We ran DFT (PBEsol) on PbSnTe2 in R3m (-1.2% uniaxial strain along [1-100]) and found that its lowest optical phonon at the zone centre (negative if imaginary) is 52.89 cm⁻¹.
When tetragonal Zr4Au in I4/mmm, tetragonal is calculated with EAM (force field), the lowest optical phonon at the zone centre (negative if imaginary) is 57.65 cm⁻¹.
We ran DFT (PBEsol) on cubic Mg3ZnTe4 in P-43m, cubic (+4.5% biaxial strain in the (111) plane, other dimensions held) and found that its lowest optical phonon at the zone centre (negative if imaginary) is 59.50 cm⁻¹, its mean electronic relative permittivity is 6.428 and its long-wavelength refractive index (mean over directions) is 2.535.
When rhombohedral CsLuSTe in R3m, rhombohedral (on the lattice of CsLaSTe) is calculated with DFT (PBEsol), the lowest optical phonon at the zone centre (negative if imaginary) is 40.15 cm⁻¹, the mean electronic relative permittivity is 5.910, the long-wavelength refractive index (mean over directions) is 2.431 and the birefringence (extraordinary less ordinary index) is -0.339.